[r²SCAN+rVV10] melt-quenched amorphous Ta₂O₅-Y₂O₃-HfO₂ (35.2 mol% Y₂O₃ and 9.5 mol% HfO₂, balance Ta₂O₅) (remark: a learned potential made the glass): optical relative permittivity ε_opt = 4.16, ε(0) = 18.3
[r²SCAN+rVV10] melt-quenched amorphous Te₄₀As₂₇Ge₁₉Se₁₄ (remark: a learned potential made the glass): optical relative permittivity ε_opt = 13.1, ε(0) = 18.9
[r²SCAN+rVV10] melt-quenched amorphous ZnO-GeO₂-WO₃ (30 mol% GeO₂ and 19 mol% WO₃, balance ZnO) (remark: a learned potential made the glass): optical relative permittivity ε_opt = 3.61, ε(0) = 11.5
[r²SCAN+rVV10] melt-quenched amorphous SrO/Al₂O₃-doped SiO₂ (16.2 mol% SrO and 8.1 mol% Al₂O₃) (remark: a learned potential made the glass): optical relative permittivity ε_opt = 2.35, ε(0) = 5.74
[r²SCAN+rVV10] melt-quenched amorphous ZnO-SnO₂-In₂O₃-WO₃ (25.1 mol% SnO₂, 15.3 mol% WO₃ and 9.3 mol% In₂O₃, balance ZnO) (remark: a learned potential made the glass): optical relative permittivity ε_opt = 4.26, ε(0) = 16.1
[r²SCAN+rVV10] melt-quenched amorphous Zn₀.₅₃Sn₀.₄₇O₁.₄₇ (remark: a learned potential made the glass): optical relative permittivity ε_opt = 4.29, ε(0) = 15.3
[r²SCAN+rVV10] amorphous Sr37Al33Si30 oxide (remark: a learned potential made the glass): optical relative permittivity ε_opt = 2.64, ε(0) = 8.44
[r²SCAN+rVV10] melt-quenched amorphous Se₈₇As₈S₅ (remark: a learned potential made the glass): optical relative permittivity ε_opt = 7.46, ε(0) = 8.89